DFT results

Calculations on a suspended 4-cation-layer-thick TiO2 membrane cut parallel to the (101) plane of anatase (I41/amd) (clean slab) with one-shot HSE06 on r2SCAN+rVV10 orbitals and geometries (remark: not checked against measurements; these methods wrongly put other TiO2 phases below rutile) yield an energy with the rutile-structured bulk (P42/mnm) taken as zero of 83.2 meV per cation and a bulk energy of the corresponding polymorph with respect to rutile (P42/mnm) of -90.5 meV per cation.